compound; system; theory; remark; result
the reaction CH3N* → CH3* + N* on Mo/Si-terminated tetragonal MoSi2(110); -; optB88-vdW//rev-vdW-DF2; not checked against measurements; reaction energy (each species adsorbed separately) -0.02 eV
adsorbate-free Pd (111) facet; "O atom (bonded to H and C; donating an H bond to O) of intact adsorbed hexafluoroacetylacetone (enol), surface concentration Γ = 0.95 nm⁻²"; RPBE ΔSCF on r2SCAN+rVV10 geometries; its lab check passed, but had no case like this; core-level O 1s binding energy (from the Fermi level, calibrated to one measured line) 532.14 eV